DFT results

alpha-aluminum oxide (R-3c), Ag interstitial, energetically preferred configuration in each charge state by HSE (remark: the same atoms are lower as another defect; the supercell may bias an open shell's anisotropy; not checked against measurements) => formation enthalpy change ΔH_f of the defect (q = +3, E_F = E_VBM) at -1.5% hydrostatic volumetric strain 511 meV, formation enthalpy change ΔH_f of the defect (q = +3, E_F = E_VBM) at +1.5% hydrostatic volumetric strain -496 meV, change in defect formation energy at -2% biaxial strain in the (001) plane for charge state +3, with the Fermi level at the VBM 921 meV, change in defect formation energy at +2% biaxial strain in the (001) plane for charge state +3, with the Fermi level at the VBM -230 meV, E_form(ε = -1%) − E_form(ε = 0), uniaxial σ ∥ [100], q = +3, E_F = E_V, lowest-energy orientation 161 meV, E_form(ε = +1%) − E_form(ε = 0), uniaxial σ ∥ [100], q = +3, E_F = E_V, lowest-energy orientation -44 meV
c-silicon, Pt substitutional adjacent to a Bi substitutional, energetically preferred configuration in each charge state by HSE (remark: the spin is unsure) => ΔE^f (q = 0, hydrostatic, ΔV/V_0 = -1.5%) 128 meV, ΔE^f (q = 0, hydrostatic, ΔV/V_0 = +1.5%) -126 meV, formation energy relative to the unstrained crystal at -2% biaxial strain in the (001) plane, most stable orientation, defect charge 0 -46 meV, formation energy relative to the unstrained crystal at +2% biaxial strain in the (001) plane, most stable orientation, defect charge 0 -408 meV, strain-induced shift in formation energy for the lowest-energy defect orientation, uniaxial stress along [110], -1% strain, q = 0 -48 meV, strain-induced shift in formation energy for the lowest-energy defect orientation, uniaxial stress along [110], +1% strain, q = 0 -154 meV
4H-silicon carbide, F interstitial adjacent to the C self-interstitial, energetically preferred configuration in each charge state by HSE (remark: the spin is unsure; not checked against measurements) => formation enthalpy change ΔH_f of the defect (q = -1, E_F = E_VBM) at -1.5% hydrostatic volumetric strain 381 meV, formation enthalpy change ΔH_f of the defect (q = -1, E_F = E_VBM) at +1.5% hydrostatic volumetric strain -372 meV, change in defect formation energy at -2% biaxial strain in the (001) plane for charge state -1, with the Fermi level at the VBM 870 meV, change in defect formation energy at +2% biaxial strain in the (001) plane for charge state -1, with the Fermi level at the VBM -1124 meV, E_form(ε = -1%) − E_form(ε = 0), uniaxial σ ∥ [100], q = -1, E_F = E_V, lowest-energy orientation 66 meV, E_form(ε = +1%) − E_form(ε = 0), uniaxial σ ∥ [100], q = -1, E_F = E_V, lowest-energy orientation -330 meV